{"compound": "langbeinite-type K2Zn2(SO4)3", "method": "r²SCAN", "r2SCAN gap without the coupling [eV]": 5.54}
{"compound": "BiCdSe2Br", "space_group": "Pnma", "method": "r²SCAN", "r2SCAN gap without the coupling [eV]": 1.85}
{"compound": "C13H15N2O5PS", "space_group": "P-1", "method": "r²SCAN", "r2SCAN gap without the coupling [eV]": 3.19}
{"compound": "Al1 H1 O5 S1", "space_group": "C2/c", "method": "r²SCAN", "r2SCAN gap without the coupling [eV]": 6.85}
{"compound": "Ga1 In1 S2 Se2 Zn1", "space_group": "P1", "method": "r²SCAN", "r2SCAN gap without the coupling [eV]": 2.03}
{"compound": "Ag2 S1 Se3 Y2", "space_group": "Cm", "method": "r²SCAN", "r2SCAN gap without the coupling [eV]": 1.34}
{"compound": "Ag1 Cl8 H2 Sb1", "space_group": "C2/m", "method": "r²SCAN", "r2SCAN gap without the coupling [eV]": 1.27}
{"compound": "Se3 Te1 W2", "space_group": "P-6m2", "method": "r²SCAN", "r2SCAN gap without the coupling [eV]": 0.87}